Computed values

monoclinic NiMg4O5(100) surface (No. 12), 17.1 Å film; HISS; calculated band gap: 0.99 eV
RhIr2Mg6, thin (0001)-oriented layer, about 8 Å thick (on the ordered crystal's own axes), with Hg for the outermost Mg; HISS; density of states within about 0.2 eV of the Fermi level: 0.369 states/eV per atom
tetragonal Zn2Pd8P (No. 123), Cd_Zn center, 1 in 8; DFT-HSE06 (remark: doubtful: it includes the strain energy of another functional's geometry); substitution energy: 0.21 eV
Hf6GaP2 (P-62m), (10-10) surface, 12.3 Å film; DFT-r2SCAN; calculated band gap: 0.00 eV
orthorhombic AlY4Se2(110) surface (No. 63), 7.6 Å film; DFT-HSE06; work function: 3.15 eV
monoclinic Sn4AsTe2S (No. 10), neutral S_Te center (site 1 of 2), 32-atom cell; DFT-r2SCAN; density of states within about 0.4 eV of the Fermi level: 0.350 states/eV per atom
AcZnPO (R-3m); DFT-PBEsol; lattice constant a: 4.088 Å; lattice constant c: 32.03 Å
monoclinic Mo2TiS6 (No. 8), Bi_Mo center (site 2 of 2), 1 in 6; r2SCAN+D3(BJ); substitution energy: 4.54 eV
Cu3YSr2O6, thin (101)-oriented layer, about 11 Å thick (on the ordered crystal's own axes); HSE12 (remark: doubtful: this k-mesh is coarse for a metal); work function: 3.82 eV
double perovskite BiLuSr2O6(010) surface, 8.9 Å film; optB88-vdW; electron affinity: 4.64 eV
SnGe3STe3 (Pm); SevenNet-l3i5 (machine-learned potential); formation energy: -0.16 eV/atom
rhombohedral AlRu4Ta2Ti(11-20) surface (No. 166), 10.9 Å film; rMS-RPBEl; work function: 4.51 eV